Relaxed structures from a DFT study of the reaction MoF6* → MoF5* + F* on Si-terminated tetragonal MoSi2(112) precovered with 6.5 CH3 per nm²

They can include metastable forms and reference structures, such as a clean host or a free molecule. Learned potentials proposed many of the starting structures, and made any amorphous part.

A slab (C8H24Mo24Si60), relaxed in rev-vdW-DF2 with the first 48 atoms held:
116
Lattice="12.8556 0 0 -3.222 9.6417 0 0 0 27.5" pbc="T T F"
Si 3.178 3.18 6
Si 9.606 3.18 6
Si -0.039 6.394 6
Si 6.389 6.394 6
Si 3.172 9.608 6
Si 9.6 9.608 6
Si 5.609 2.397 6.673
Si 12.036 2.397 6.673
Si 2.392 5.611 6.673
Si 8.82 5.611 6.673
Si -0.825 8.825 6.673
Si 5.603 8.825 6.673
Mo 1.581 1.583 7.321
Mo 8.009 1.583 7.321
Mo 4.793 4.797 7.321
Mo 11.22 4.797 7.321
Mo 1.576 8.011 7.321
Mo 8.004 8.011 7.321
Si 3.982 0.769 7.968
Si 10.41 0.769 7.968
Si 0.765 3.983 7.968
Si 7.193 3.983 7.968
Si 3.977 7.197 7.968
Si 10.404 7.197 7.968
Si 3.196 3.199 8.641
Si 9.624 3.199 8.641
Si -0.02 6.413 8.641
Si 6.407 6.413 8.641
Si 3.191 9.627 8.641
Si 9.619 9.627 8.641
Mo 5.597 2.385 9.289
Mo 12.024 2.385 9.289
Mo 2.38 5.599 9.289
Mo 8.808 5.599 9.289
Mo -0.836 8.813 9.289
Mo 5.591 8.813 9.289
Si 1.57 1.571 9.937
Si 7.997 1.571 9.937
Si 4.781 4.785 9.937
Si 11.209 4.785 9.937
Si 1.564 7.999 9.937
Si 7.992 7.999 9.937
Si 4 0.787 10.609
Si 10.428 0.787 10.609
Si 0.784 4.001 10.609
Si 7.212 4.001 10.609
Si 3.995 7.215 10.609
Si 10.423 7.215 10.609
Mo -0.027 6.411 11.25
Mo 6.394 6.417 11.213
Mo 3.204 9.62 11.25
Mo 9.6 9.626 11.212
Mo 3.193 3.187 11.256
Mo 9.64 3.183 11.283
Si 2.41 5.604 11.847
Si 5.619 2.408 11.883
Si 12.016 2.391 11.942
Si 8.79 5.639 11.901
Si -0.866 8.837 11.891
Si 5.614 8.798 11.918
Si 1.658 1.55 12.645
Si 8.047 8.063 12.601
Si 8.007 1.565 12.709
Si 4.849 4.842 12.717
Si 1.558 8.006 12.721
Si 11.231 4.796 12.773
Mo 4.025 0.776 13.114
Mo 0.836 4.021 13.123
Mo 7.212 4.02 13.105
Mo 10.416 7.242 13.138
Mo 10.464 0.748 13.243
Mo 4 7.224 13.167
Si 3.279 3.144 13.819
Si 9.484 3.316 13.816
Si -0.062 6.381 13.826
Si 3.169 9.57 13.811
Si 2.407 5.646 14.301
Si -0.02 1.907 14.378
Si 5.778 2.305 14.503
Si 8.748 5.736 14.517
Si 6.227 6.11 14.476
Si 5.817 8.566 14.488
Si -0.703 8.78 14.485
Si 9.353 9.166 14.48
H 10.252 1.142 15.248
C 9.931 2.239 15.321
H 8.982 2.173 15.876
H 10.686 2.725 15.949
C 0.265 2.444 16.209
C 5.752 5.618 16.275
H 8.186 8.032 16.341
C 5.368 8.906 16.329
C 8.9 8.866 16.319
H 8.151 0.269 16.414
C 5.677 2.153 16.413
H 1.359 2.396 16.352
H -0.039 3.49 16.358
H 4.676 5.4 16.353
C 9.104 5.397 16.382
C -0.468 8.78 16.382
H 10.194 5.272 16.494
H 6.317 4.729 16.579
H 4.602 8.183 16.643
H 0.614 8.683 16.572
H 5.334 1.146 16.693
H 8.605 4.482 16.73
H 2.418 0.09 16.822
H 11.631 0.09 16.785
H 4.968 2.888 16.82
H 6.659 2.333 16.88
H -0.988 7.945 16.873
H 9.771 8.588 16.927
H -0.212 1.809 16.968
H 8.796 6.225 17.034
H 5.99 6.423 16.985
H 6.227 8.846 17.013
